Simulation summary

AuGaSTe (space group R3m) was studied in PET-OMAD-S (machine-learned potential), where its shear modulus (Hill average) equals 14.02 GPa, its Young's modulus (Hill average) equals 38.72 GPa, its elastic constant C11 equals 95.95 GPa, its elastic constant C12 equals 65.87 GPa, its elastic constant C13 equals 25.98 GPa and its elastic constant C33 equals 76.77 GPa. CrMoO6 (space group P4/mmm) was studied in DFT-PBE, where its volume equals 13 Å³ per atom. Within DFT-PBEsol, Mn2IrPd (space group C2/m) is found to have a density of states within about 0.4 eV of the Fermi level of 0.992 states/eV per atom and a largest spin moment on one atom of 3.081 μB. Al5GaAs4Sb2 (space group P1) (+1% biaxial strain in the (100) plane) was studied in DFT (LDA), where its electron effective mass equals 0.07 electron masses. TiMoSi (space group P-62m) (on the lattice of TiCoSi) was studied in DFT-PBE, where its density of states within about 0.2 eV of the Fermi level equals 0.871 states/eV per atom. Within PBE+D3(BJ), SbVAs2F2 (space group P-6m2) (-1.5% biaxial strain in the (0001) plane) is found to have a volume of 16 Å³ per atom. Within r²SCAN+D3(BJ), Ga4TeSe3 (space group P2/m) (+4.5% biaxial strain in the (001) plane) is found to have a volume of 28 Å³ per atom. HfSiC2 (space group P6_3mc) was studied in DFT-PBEsol, where its hole mass (harmonic mean over directions) equals 1.194 m_e.